Task: estimate the r2SCAN+U result for triclinic Fe$_7$(AsO$_4$)$_6$ (P$\bar{1}$).
Answer: number of 3d electrons per iron atom in filled states 5.8, Fe 3d-band center vs. VBM (occupied states) -5.39 eV, number of 4s electrons per arsenic atom in filled states 0.5, As 4s-band center vs. VBM (occupied states) -10.40 eV, number of 4p electrons per arsenic atom in filled states 1.2 and As 4p-band center vs. VBM (occupied states) -6.44 eV

Task: estimate the r²SCAN result for orthorhombic ordered LaGe$_{0.5}$Si$_{0.5}$ (Amm2).
Answer: number of 4p electrons per germanium atom in filled states 2.8, barycentre of the filled part of the Ge 4p band referenced to the Fermi energy -2.65 eV, number of 3p electrons per silicon atom in filled states 2.7 and barycentre of the filled part of the Si 3p band referenced to the Fermi energy -2.54 eV

Q: What does r²SCAN give for monoclinic La$_4$Rh$_2$Ag$_5$ (P2/m)?
A: The number of 4d electrons per silver atom in filled states is 9.8 and the barycentre of the filled part of the Ag 4d band referenced to the Fermi energy is -4.98 eV.

Q: What does r²SCAN give for RbFeVSe3 (P21/m)?
A: The number of 4p electrons per rubidium atom in filled states is 6.0, the barycentre of the filled part of the Rb 4p band referenced to the Fermi energy is -11.65 eV, the number of 3d electrons per iron atom in filled states is 6.5, the barycentre of the filled part of the Fe 3d band referenced to the Fermi energy is -3.35 eV, the number of 3d electrons per vanadium atom in filled states is 3.7 and the barycentre of the filled part of the V 3d band referenced to the Fermi energy is -1.78 eV.

Task: estimate the r2SCAN+rVV10 result for triclinic C$_{17}$H$_{11}$Cl$_2$N$_3$Zn (P$\bar{1}$).
Answer: number of 1s electrons per hydrogen atom in filled states 0.7, H 1s-band center vs. VBM (occupied states) -5.99 eV, number of 3p electrons per chlorine atom in filled states 5.7 and Cl 3p-band center vs. VBM (occupied states) -1.59 eV

Task: estimate the r²SCAN result for tetragonal Ca$_2$Pt$_4$Ge$_3$Sb (P$\bar{4}$m2).
Answer: number of 5d electrons per platinum atom in filled states 9.1, barycentre of the filled part of the Pt 5d band referenced to the Fermi energy -3.87 eV, number of 4s electrons per germanium atom in filled states 1.6, barycentre of the filled part of the Ge 4s band referenced to the Fermi energy -9.14 eV, number of 4p electrons per germanium atom in filled states 3.0 and barycentre of the filled part of the Ge 4p band referenced to the Fermi energy -3.96 eV

Task: estimate the r2SCAN+rVV10 result for monoclinic TlThSe$_2$Cl (P2$_1$/m).
Answer: number of 6s electrons per thallium atom in filled states 1.9, Tl 6s-band center vs. VBM (occupied states) -3.76 eV, number of 6p electrons per thallium atom in filled states 0.8, number of 6d electrons per thorium atom in filled states 2.2, number of 5f electrons per thorium atom in filled states 0.6 and Th 5f-band center vs. VBM (occupied states) -1.26 eV

Task: estimate the r²SCAN result for tetragonal Ti$_{12}$PtIn$_3$ (P4/mmm).
Answer: number of 3d electrons per titanium atom in filled states 2.9, barycentre of the filled part of the Ti 3d band referenced to the Fermi energy -1.48 eV, number of 5d electrons per platinum atom in filled states 8.8, barycentre of the filled part of the Pt 5d band referenced to the Fermi energy -4.08 eV, number of 5s electrons per indium atom in filled states 1.2 and barycentre of the filled part of the In 5s band referenced to the Fermi energy -6.37 eV

Q: What does r2SCAN+rVV10 give for orthorhombic FeOTe (Pmma)?
A: The number of 3d electrons per iron atom in filled states is 6.1, the barycentre of the filled part of the Fe 3d band referenced to the Fermi energy is -4.04 eV, the number of 2p electrons per oxygen atom in filled states is 5.2, the barycentre of the filled part of the O 2p band referenced to the Fermi energy is -4.63 eV, the number of 5s electrons per tellurium atom in filled states is 1.9 and the barycentre of the filled part of the Te 5s band referenced to the Fermi energy is -11.76 eV.

Q: What does r2SCAN+rVV10 give for monoclinic LaMnInSe$_3$ (P2$_1$/m)?
A: The number of 5d electrons per lanthanum atom in filled states is 1.8, the number of 4f electrons per lanthanum atom in filled states is 0.2, the La 4f-band center vs. VBM (occupied states) is -1.77 eV, the number of 3d electrons per manganese atom in filled states is 5.4, the Mn 3d-band center vs. VBM (occupied states) is -3.19 eV and the number of 5s electrons per indium atom in filled states is 1.8.

Q: What does r2SCAN+rVV10 give for orthorhombic ordered Hg$_{0.5}$Zn$_{0.5}$S (Pnma)?
A: The number of 5d electrons per mercury atom in filled states is 9.9, the Hg 5d-band center vs. VBM (occupied states) is -6.64 eV, the number of 3d electrons per zinc atom in filled states is 10, the Zn 3d-band center vs. VBM (occupied states) is -6.41 eV, the number of 3p electrons per sulfur atom in filled states is 5.1 and the S 3p-band center vs. VBM (occupied states) is -2.75 eV.

Task: estimate the r²SCAN result for La5Rh2Bi (I4/mcm).
Answer: number of 6s electrons per bismuth atom in filled states 1.6, barycentre of the filled part of the Bi 6s band referenced to the Fermi energy -11.04 eV, number of 6p electrons per bismuth atom in filled states 3.6 and barycentre of the filled part of the Bi 6p band referenced to the Fermi energy -2.64 eV

Task: estimate the r²SCAN result for CuInSn (C2/m).
Answer: number of 3d electrons per copper atom in filled states 9.7, barycentre of the filled part of the Cu 3d band referenced to the Fermi energy -3.59 eV, number of 5s electrons per indium atom in filled states 1.3, barycentre of the filled part of the In 5s band referenced to the Fermi energy -5.02 eV, number of 5p electrons per indium atom in filled states 1.9 and barycentre of the filled part of the In 5p band referenced to the Fermi energy -3.84 eV

Task: estimate the r²SCAN result for orthorhombic ScMgGaSn (Pmmm).
Answer: number of 3d electrons per scandium atom in filled states 2.1, barycentre of the filled part of the Sc 3d band referenced to the Fermi energy -1.94 eV, number of 4s electrons per gallium atom in filled states 1.4, barycentre of the filled part of the Ga 4s band referenced to the Fermi energy -6.27 eV, number of 4p electrons per gallium atom in filled states 2.5 and barycentre of the filled part of the Ga 4p band referenced to the Fermi energy -3.08 eV

Task: estimate the r²SCAN result for trigonal Ti$_5$Ni$_7$ (P$\bar{3}$m1).
Answer: number of 3d electrons per titanium atom in filled states 2.9, barycentre of the filled part of the Ti 3d band referenced to the Fermi energy -1.96 eV, number of 3d electrons per nickel atom in filled states 8.8 and barycentre of the filled part of the Ni 3d band referenced to the Fermi energy -2.46 eV

Q: What does r²SCAN give for rhombohedral LaRhIr$_2$Al$_4$ (R$\bar{3}$m)?
A: The number of 5d electrons per iridium atom in filled states is 8.2, the barycentre of the filled part of the Ir 5d band referenced to the Fermi energy is -3.02 eV, the number of 3p electrons per aluminum atom in filled states is 2.1 and the barycentre of the filled part of the Al 3p band referenced to the Fermi energy is -3.82 eV.

Task: estimate the r²SCAN result for orthorhombic Na$_2$FeS$_2$ (Ibam).
Answer: number of 3d electrons per iron atom in filled states 6.4, Fe 3d-band center vs. VBM (occupied states) -2.96 eV, number of 3p electrons per sulfur atom in filled states 5.1 and S 3p-band center vs. VBM (occupied states) -3.03 eV

Task: estimate the r2SCAN+rVV10 result for orthorhombic GaGeAt (Cmcm).
Answer: number of 4p electrons per germanium atom in filled states 2.8, Ge 4p-band center vs. VBM (occupied states) -3.51 eV, number of 6p electrons per astatine atom in filled states 5.0 and At 6p-band center vs. VBM (occupied states) -3.39 eV

Q: What does r²SCAN give for NiGeAs (Pmn21)?
A: The number of 3d electrons per nickel atom in filled states is 8.8, the barycentre of the filled part of the Ni 3d band referenced to the Fermi energy is -2.66 eV, the number of 4s electrons per germanium atom in filled states is 1.6, the barycentre of the filled part of the Ge 4s band referenced to the Fermi energy is -8.39 eV, the number of 4p electrons per germanium atom in filled states is 2.6 and the barycentre of the filled part of the Ge 4p band referenced to the Fermi energy is -3.60 eV.

Q: What does r²SCAN give for SrZr(BO3)2 (R-3)?
A: The number of 4d electrons per zirconium atom in filled states is 1.7, the Zr 4d-band center vs. VBM (occupied states) is -3.43 eV, the number of 2p electrons per boron atom in filled states is 1.0, the B 2p-band center vs. VBM (occupied states) is -4.14 eV, the number of 2p electrons per oxygen atom in filled states is 5.0 and the O 2p-band center vs. VBM (occupied states) is -2.44 eV.

Q: What does r2SCAN+rVV10 give for C12H8Br2N4Ni (P-1)?
A: The number of 3d electrons per nickel atom in filled states is 8.4, the Ni 3d-band center vs. VBM (occupied states) is -1.97 eV, the number of 2p electrons per carbon atom in filled states is 2.6, the C 2p-band center vs. VBM (occupied states) is -5.74 eV, the number of 2p electrons per nitrogen atom in filled states is 3.4 and the N 2p-band center vs. VBM (occupied states) is -4.40 eV.

Task: estimate the r²SCAN result for hexagonal LaRh$_3$PtB (P6/mmm).
Answer: number of 5d electrons per lanthanum atom in filled states 2.0, barycentre of the filled part of the La 5d band referenced to the Fermi energy -2.85 eV, number of 4f electrons per lanthanum atom in filled states 0.2, barycentre of the filled part of the La 4f band referenced to the Fermi energy -1.89 eV, number of 4d electrons per rhodium atom in filled states 8.2 and barycentre of the filled part of the Rh 4d band referenced to the Fermi energy -2.61 eV

Task: estimate the r2SCAN+U result for Ra2CuTeO6 (C2/m).
Answer: number of 3d electrons per copper atom in filled states 9.2, Cu 3d-band center vs. VBM (occupied states) -3.36 eV, number of 5s electrons per tellurium atom in filled states 0.7, Te 5s-band center vs. VBM (occupied states) -9.19 eV, number of 5p electrons per tellurium atom in filled states 1.2 and Te 5p-band center vs. VBM (occupied states) -5.10 eV

Task: estimate the r²SCAN result for trigonal CaLaPd$_2$P$_2$ (P$\bar{3}$m1).
Answer: number of 5d electrons per lanthanum atom in filled states 2.0, number of 4f electrons per lanthanum atom in filled states 0.2, barycentre of the filled part of the La 4f band referenced to the Fermi energy -1.86 eV, number of 4d electrons per palladium atom in filled states 9.3, barycentre of the filled part of the Pd 4d band referenced to the Fermi energy -3.29 eV and number of 3p electrons per phosphorus atom in filled states 4.1